Simulation summary

monoclinic ZrO2 (P21/c), Si on Zr's site next to Y on Zr's site, charge 0, spin 1/2, about C1 symmetry, nucleus: Zr with 7 O at 2.03 to 2.28 Å, 4.24 Å from the atom with the most spin by HSE06 (remark: a lower, rearranged state exists) -> f-electron spin density integrated over the atomic PAW sphere 0.001 electrons